compound & space group & method & heat of formation [eV atom⁻¹] \\
\hline
2H-Ge0.5Si0.5 & - & r2SCAN & 0.03 \\
Er2ZrNi2 & R-3 & r2SCAN & -0.34 \\
La3Hf5Be12 & R-3m & r2SCAN & -0.12 \\
Mg3Ti2O5 & R-3m & r2SCAN & -2.86 \\
NiPtGa2 & Fm-3m & r2SCAN & -0.42 \\
RbNa2BaH5 & Amm2 & r2SCAN & -0.37 \\
NaYTe2 & R-3m & r²SCAN+rVV10 & -1.58 \\
AuGa & Pnma & r2SCAN & -0.22 \\